We ran PBEsol ΔSCF on r²SCAN+rVV10 geometries on a surface Ru atom (bonded to O and 9 Ru, and to Mo of the adsorbate; 1.2 Å below the adsorbate-free surface's top heavy atom; one of 3 alike) beside reacted MoCl5 (split into Cl4Mo (on Ru) and Cl (on Ru)) on (0001) face of ruthenium with 25% of its hcp hollows filled by oxygen in a 2×2 superstructure (adsorption density 0.99 nm⁻²) (remark: its lab check passed, but had no case like this; other products may be lower) and found that its binding energy E_b of the ruthenium 3d5/2 level with respect to the Fermi energy after calibration to one experimental line is 280.09 eV and its Ru 3d5/2 CLS relative to the substrate component is 0.10 eV.